First-principles data

compound  space group  case  theory  remark  result
Au4 Eu1 Sn4 Sr1  #99  -  SevenNet-l3i5 (machine-learned potential)  -  volume 25.9 Å³ per atom
Co2 W1  #12  -  PBEsol  -  calculated density 14.18 g cm⁻³; average nearest-neighbour interatomic distance 2.486 Å; a-axis lattice constant 8.059 Å; b 3.584 Å; unit cell dimension c 5.124 Å; lattice angle β of the conventional cell 107.3 degrees
Ag1 Cu1 Ir4  #38  under uniaxial strain of -2.4% in the [010] direction  HSE06  -  calculated band gap 0.00 eV
ordered In0.5Al0.5Sb  #160  +2% equibiaxial strain in (0001), other strain components zero  r2SCAN  without LO-TO splitting  highest Γ-point phonon frequency 303 1/cm
Lu1 N1 O1 V1  #123  under biaxial strain of +3% in the (001) plane  HSE06  -  a-axis lattice constant 3.351 Å; unit cell dimension c 4.441 Å; calculated density 8.520 g cm⁻³; average nearest-neighbour interatomic distance 2.221 Å; shortest center-to-vertex distance in the O coordination polyhedron 2.221 Å; maximum first-shell bond length around oxygen 2.370 Å
Cl (chlorine)  #64  under uniaxial strain of +2.25% in the [100] direction  r²SCAN+D4  -  calculated band gap 3.05 eV
F6 Rb2 Re1  #164  cell parameters taken from K2ReF6  SevenNet-0+D3(BJ) (machine-learned potential)  -  C44 19.68 GPa; Poisson's ratio νH in the Hill approximation 0.332; polycrystalline longitudinal elastic wave velocity vl 3.619 km/s; polycrystalline transverse sound velocity 1.813 km/s; ΘD (elastic) 243.9 K
Bi1 Ca2 La1 O6  #148  -  r2SCAN  doubtful  electron effective mass m* 0.94 mₑ
ordered Hf0.25Ti0.25Zr0.5TaGe  #99  under uniaxial strain of -2% in the [100] direction  r2SCAN  -  DOS within ~0.4 eV of EF 0.486 states/eV per atom; strain energy Es 1.613 meV/atom; uniaxial stress σ (positive in tension) -1.462 GPa
C3H9ClGe  #11  at 4 GPa  rev-vdW-DF2  -  calculated direct band gap 5.596 eV
Al5 Co4 Zr1  #123  -  HSE06  -  calculated band gap 0.00 eV
Au8 Ta1 Zr3  #71  -  r2SCAN  -  calculated density 15.51 g cm⁻³; average nearest-neighbour interatomic distance 2.740 Å; a-axis lattice constant 4.687 Å; b 8.136 Å; unit cell dimension c 11.40 Å; mean distance between the zirconium site and the 14 closest atoms 3.039 Å